Computed values

formula, space group, system, method, remark, result
SnSSe, -, "freestanding sheet, +1.5% uniaxial strain in its plane, at right angles to a shortest lattice vector, other dimensions held", CHGNet 0.3.0 (machine-learned potential), -, "E_strain 0.547 meV/atom; in-plane uniaxial stress (+ tensile, − compressive) 0.300 N/m"
cubic Ti3Sb, -, -1% uniaxial strain along [110], PET-OMAD-S (machine-learned potential), -, "E_strain 0.413 meV/atom; uniaxial stress (+ tensile, − compressive) -0.814 GPa"
SnPbSeTe, P4/mmm, +1.5% uniaxial strain along [001], PET-OMAD-S (machine-learned potential), -, "E_strain 2.349 meV/atom; uniaxial stress (+ tensile, − compressive) 1.634 GPa"
InGaAlSb3, Imm2, "+2% biaxial strain in the (100) plane, other dimensions held", PBE, -, E_strain 7.600 meV/atom; mean in-plane normal stress in the tension-positive convention 1.877 GPa
Nb5S8, -, "freestanding sheet, +3.2% biaxial strain in its plane", PET-OMAD-S (machine-learned potential), -, E_strain 22.63 meV/atom; mean in-plane 2D stress (positive = tensile) 7.475 N/m
WMo2S6, Cm, -0.75% uniaxial strain along [010], MACE-MPA-0+D3(BJ) (machine-learned potential), -, "E_strain 0.876 meV/atom; uniaxial stress (+ tensile, − compressive) -2.135 GPa"
KLaSn2O6, P4/mmm, +1% biaxial strain in the (001) plane, PBEsol, -, E_strain 2.374 meV/atom; mean in-plane normal stress in the tension-positive convention 3.038 GPa
ZrTi3O8, C2/m, +2% biaxial strain in the (001) plane, PET-MAD-S 1.6 (machine-learned potential), -, E_strain 8.515 meV/atom; mean in-plane normal stress in the tension-positive convention 6.290 GPa
Ir5Sn7, I4mm, "+3% uniaxial strain along [001], other dimensions held", PBE, -, "E_strain 11.51 meV/atom; uniaxial stress (+ tensile, − compressive) 5.941 GPa"
rock-salt PbTe, Fm-3m, -2% uniaxial strain along [001], optB88-vdW, -, "E_strain 4.921 meV/atom; uniaxial stress (+ tensile, − compressive) -2.232 GPa"
PtMn, P4/mmm, +1.5% shear strain between [100] and [001], PET-OMat-S (machine-learned potential), doubtful: it relaxed to a cell whose proportions differ from the given one's by over 8%, E_strain 0.958 meV/atom; σ_shear 1.347 GPa
Ti2TaNbCo8, R3m, +4.5% uniaxial strain along [11-20], MACE-MPA-0 (machine-learned potential), -, "E_strain 15.23 meV/atom; uniaxial stress (+ tensile, − compressive) 8.589 GPa"
PbO (lead(II) oxide), -, "freestanding sheet, +0.5% uniaxial strain along a shortest lattice vector", PBEsol, -, "E_strain 0.104 meV/atom; in-plane uniaxial stress (+ tensile, − compressive) 0.228 N/m"
SnSiO4, Cmmm, -1.5% biaxial strain in the (100) plane, PBEsol, -, E_strain 8.051 meV/atom; mean in-plane normal stress in the tension-positive convention -8.478 GPa
spinel magnesium gallate, -, +3% biaxial strain in the (001) plane, LDA, -, E_strain 10.94 meV/atom; mean in-plane normal stress in the tension-positive convention 5.789 GPa
wurtzite gallium nitride, -, -1.5% biaxial strain in the (0001) plane, Tersoff (force field), -, E_strain 6.905 meV/atom; mean in-plane normal stress in the tension-positive convention -6.589 GPa